Calculated properties

HSE06 ΔSCF on r²SCAN+rVV10 geometries gives a surface Zn atom (bonded to 3 O, and to O of the adsorbate; 1.6 Å below the adsorbate-free surface's top heavy atom) beside intact adsorbed hexafluoroacetylacetone (enol) on bare amorphous InGaZnO4 (coverage 0.86 per nm²) (remark: its lab check passed, but had no case like this; one small patch, and a learned potential made the glass; at best metastable, as a reacted form is lower; a bond of the surface opens) a Zn 2p3/2 CLS relative to the substrate component of 0.14 eV.